Computed values

r2SCAN+U predicts that Ti3V2F15 (space group P2/m) (remark: the magnetic order is undecided) has a magnetic moment of 0.0 μB per atom. r2SCAN+U predicts that lead manganese oxide (PbMnO2) (space group Pnma, orthorhombic) has a density of 6.99 g/cm³ and an energy above competing phases of 91 meV/atom. r2SCAN gives thallium niobium fluoride (TlNbF6) (space group R-3, rhombohedral) a magnetic moment of 0.0 μB per atom. r2SCAN+U predicts that gallium aluminum chromium oxide (GaAl2CrO6) (space group Cm, monoclinic) has a magnetic moment of 0.0 μB per atom. r2SCAN predicts that nickel tantalum telluride (NiTaTe2) (space group Pmna, orthorhombic) has a mismatch between the filled Ni d states and palladium's of 0.43 eV. r2SCAN predicts that shandite-type Rh3S2Tl2 has a density of 9.87 g/cm³, an energy above competing phases of -53 meV/atom, a cohesive energy of 4.18 eV/atom and a states at Fermi level of 0.58 per eV per atom. r2SCAN predicts that K2TeBr2F4 (space group I4/mmm) has a magnetic moment of 0.0 μB per atom. PBE gives Na2O4S (space group Fd-3m, cubic) a formation energy of -1.7 eV per atom. Experiment gives Na2O4S (Fddd) a formation enthalpy of -1387.1 kJ/mol (298.15 K). r2SCAN gives Na3Cr2H9 (space group P-3m1) a volume of 10 Å³ per atom. r2SCAN predicts that Na8Pd9Pb3 (space group C2/m) has a formation energy of -0.2 eV per atom. HSE06 predicts that AlBO3 (space group C2/c) has a formation energy of -2.8 eV per atom. r2SCAN gives LiMn(PO4)(OH) (space group P-1) a calculated least direct gap of 0.80 eV.